polar orthorhombic (Pca21) Hf0.5Zr0.5O2 with Ca on 3.12% of the cation sites and compensating vacancies on 1.56% of the O sites, (111) epitaxial film, biaxial strain of -3%, alloy modelled by one Zr16Hf15CaO63 SQS, spatially uniform switching by oxygen transit through the metal planes, via Pbcm; PBEsol (remark: not checked against measurements); transition-state energy for polarization switching, relative to the initial polar state 126.5 meV per formula unit; energy of the polarization-reversed state with respect to the starting state, for a fixed dopant arrangement 2.3 meV per formula unit; spontaneous polarization Ps (half the switched charge along c) 64.7 μC cm⁻²
La-doped ferroelectric ZrO2 (Pca21, 6.25% cation substitution, 1.56% of O sites vacant for charge compensation) with dopants filling adjacent (001) cation planes one after another, zero stress, Zr30La2O63 supercell, homogeneous polarization switching via the tetragonal phase; HSE06 on r2SCAN+rVV10 geometries (remark: not checked against measurements); transition-state energy for polarization switching, relative to the initial polar state 38.6 meV per formula unit
polar orthorhombic (Pca2_1) ZrO2, Ge on 6.25% of cation sites, dopants filling adjacent cation planes in turn, planes normal to the polar phase's c axis, uniform P → −P switching, polar ↔ spacer layer conversion, unstressed Zr30Ge2O64 cell; PBEsol (remark: not checked against measurements); transition-state energy for polarization switching, relative to the initial polar state 11.3 meV per formula unit; energy of the polarization-reversed state with respect to the starting state, for a fixed dopant arrangement -12.4 meV per formula unit; spontaneous polarization Ps (half the switched charge along c) 45.8 μC cm⁻²
Y-substituted polar orthorhombic HfO2 with Y on 6.25% of cation sites, having compensating vacancies on 1.56% and uncompensated vacancies on 1.56% of its O sites, mechanically free, single SQS configuration Hf30Y2O62, uniform polarization flip, spacer layers turn polar and polar layers turn into spacers; r²SCAN (remark: not checked against measurements); transition-state energy for polarization switching, relative to the initial polar state 65.2 meV per formula unit; energy of the polarization-reversed state with respect to the starting state, for a fixed dopant arrangement 9.3 meV per formula unit; spontaneous polarization Ps (half the switched charge along c) 50.9 μC cm⁻²
polar orthorhombic (Pca21) Hf0.5Zr0.5O2 with Ce on 6.25% of the cation sites, (001) film at +1% biaxial strain, one quasi-random Hf15Zr15Ce2O64 cell, uniform polarization reversal through the tetragonal structure; HSE06 on r2SCAN+rVV10 geometries (remark: not checked against measurements; the tetragonal structure is no minimum here, so the path may pass by others); transition-state energy for polarization switching, relative to the initial polar state 52.8 meV per formula unit
polar orthorhombic (Pca21) HfO2 with Sr on 3.12% of the cation sites and compensating vacancies on 1.56% of the O sites, (001) epitaxial film, biaxial strain of -2%, alloy modelled by one Hf31SrO63 SQS, spatially uniform switching by oxygen transit through the metal planes, via Pbcm; LDA (remark: not checked against measurements); transition-state energy for polarization switching, relative to the initial polar state 140.1 meV per formula unit; energy of the polarization-reversed state with respect to the starting state, for a fixed dopant arrangement -0.2 meV per formula unit; spontaneous polarization Ps (half the switched charge along c) 65.0 μC cm⁻²
polar orthorhombic (Pca21) Hf0.5Zr0.5O2 with Gd on 3.12% of the cation sites and F on 1.56% of the anion sites, stress-free, one quasi-random Zr16Hf15GdO63F cell, uniform polarization reversal with oxygen crossing the cation planes, through Pbcm; r2SCAN+rVV10 (remark: not checked against measurements); transition-state energy for polarization switching, relative to the initial polar state 143.3 meV per formula unit; energy of the polarization-reversed state with respect to the starting state, for a fixed dopant arrangement 0.5 meV per formula unit; spontaneous polarization Ps (half the switched charge along c) 66.0 μC cm⁻²
polar orthorhombic (space group No. 29) ZrO2 with Si on 6.25% of cation sites and uncompensated V_O on 1.56% of the O sublattice, mechanically free, single SQS configuration Zr30Si2O63, uniform polarization flip, spacer layers turn polar and polar layers turn into spacers; PBEsol (remark: not checked against measurements); transition-state energy for polarization switching, relative to the initial polar state 33.9 meV per formula unit; energy of the polarization-reversed state with respect to the starting state, for a fixed dopant arrangement 23.9 meV per formula unit; spontaneous polarization Ps (half the switched charge along c) 43.5 μC cm⁻²
polar orthorhombic (Pca21) ZrO2 with Y on 6.25% of the cation sites and compensating vacancies on 1.56% of the O sites, +1% biaxially strained (111) film, disorder represented by a single Zr30Y2O63 SQS, concerted polarization flip, polar and spacer layers exchanging roles; HSE06 on r2SCAN+rVV10 geometries (remark: not checked against measurements); transition-state energy for polarization switching, relative to the initial polar state 24.9 meV per formula unit
polar orthorhombic (Pca21) Hf0.5Zr0.5O2 with Al on 6.25% of the cation sites and compensating vacancies on 1.56% of the O sites, (001) film at 0% biaxial strain, one quasi-random Hf15Zr15Al2O63 cell, uniform polarization reversal with oxygen crossing the cation planes, through Pbcm; r²SCAN (remark: not checked against measurements); transition-state energy for polarization switching, relative to the initial polar state 160.8 meV per formula unit; energy of the polarization-reversed state with respect to the starting state, for a fixed dopant arrangement 12.2 meV per formula unit; spontaneous polarization Ps (half the switched charge along c) 74.1 μC cm⁻²
polar orthorhombic (Pca21) ZrO2 with Ca on 3.12% of the cation sites and compensating vacancies on 1.56% of the O sites, (111) epitaxial film, +2% biaxial strain, alloy modeled by one Zr31CaO63 SQS, polarization reversal of 32 formula units along the lowest path found without constraints; r2SCAN+rVV10 (remark: not checked against measurements); transition-state energy for polarization switching, relative to the initial polar state 13.1 meV per formula unit
polar orthorhombic (Pca21) ZrO2 with Ba on 3.12% of the cation sites and compensating vacancies on 1.56% of the O sites, (001) epitaxial film, biaxial strain of 0%, alloy modelled by one Zr31BaO63 SQS, spatially uniform switching by oxygen transit through the metal planes, via Pbcm; r2SCAN+rVV10 (remark: not checked against measurements); transition-state energy for polarization switching, relative to the initial polar state 128.0 meV per formula unit; energy of the polarization-reversed state with respect to the starting state, for a fixed dopant arrangement -0.1 meV per formula unit; spontaneous polarization Ps (half the switched charge along c) 63.3 μC cm⁻²
polar orthorhombic (Pca21) Hf0.5Zr0.5O2 with Sc on 6.25% of the cation sites and compensating vacancies on 1.56% of the O sites, (111) epitaxial film, +2% biaxial strain, alloy modeled by one Hf15Zr15Sc2O63 SQS, polarization reversal of 32 formula units along the lowest path found without constraints; r2SCAN+rVV10 (remark: not checked against measurements; the path passes a structure below both polar states); transition-state energy for polarization switching, relative to the initial polar state 24.3 meV per formula unit
polar orthorhombic (Pca21) Hf0.5Zr0.5O2 with La on 3.12% of the cation sites, Ga on 3.12% of the cation sites and compensating vacancies on 1.56% of the O sites, stress-free, one quasi-random Hf15Zr15LaGaO63 cell, uniform polarization reversal with oxygen crossing the cation planes, through Pbcm; PBEsol (remark: not checked against measurements); transition-state energy for polarization switching, relative to the initial polar state 139.5 meV per formula unit; energy of the polarization-reversed state with respect to the starting state, for a fixed dopant arrangement 0.2 meV per formula unit; spontaneous polarization Ps (half the switched charge along c) 67.0 μC cm⁻²
polar orthorhombic (Pca21) Hf0.5Zr0.5O2 with Ca on 6.25% of the cation sites and Nb on 12.5% of the cation sites, σ = 0, Hf13Zr13Nb4Ca2O64 SQS (one configuration), lowest path found for P reversal of 32 f.u., no constraint on the path; r²SCAN (remark: not checked against measurements); transition-state energy for polarization switching, relative to the initial polar state 33.0 meV per formula unit
orthorhombic Pca2₁ Hf0.5Zr0.5O2, (111) epitaxial film, 0% biaxial strain, alloy modeled by one Hf16Zr16O64 SQS, polarization reversal of 32 formula units along the lowest path found without constraints; r²SCAN (remark: not checked against measurements); transition-state energy for polarization switching, relative to the initial polar state 62.1 meV per formula unit